Calculated properties

When AgCuZnSnTe4 (I-4) is calculated with r²SCAN+rVV10, the formation energy from the elements is -0.23 eV atom⁻¹. When CsBe2Al2SbTe4 (No. 113) is calculated with HSE06+D3, the formation energy from the elements is -0.54 eV atom⁻¹. We ran HSE06 on Ba4WO7 (No. 15) and found that its formation energy from the elements is -2.69 eV atom⁻¹. When zeta-Ta4C3 (R-3m) is calculated with r2SCAN, the formation energy from the elements is -0.71 eV atom⁻¹. When TiTaPd6 (No. 194) is calculated with r2SCAN, the formation energy from the elements is -0.53 eV atom⁻¹. When BeAl27C20As (Cm) is calculated with SCAN, the formation energy from the elements is -0.21 eV atom⁻¹. When NaCa2Mn2V3O12 (No. 142) is calculated with r²SCAN+U, the formation energy from the elements is -2.67 eV atom⁻¹. We ran r²SCAN+rVV10 on Ga2Al2GeSb2Te (No. 16) and found that its formation energy from the elements is -0.22 eV atom⁻¹.